* 4H-SiC in P63mc, interstitial Na, 4H polytype, charge +1, no free-carrier scattering, 1e20 defects/cm³, averaged over directions: HSE06 (partly with r2SCAN force constants) + T-matrix and Boltzmann transport (remark: the same calculation in r2SCAN missed its lab check on dopants that give free carriers; the defect's scattering is probably a little low; from a small supercell, whose images affect the defect strongly) lattice thermal conductivity at 200 K 592 W/(m K), lattice thermal conductivity at 400 K 214 W/(m K), lattice thermal conductivity at 600 K 134 W/(m K)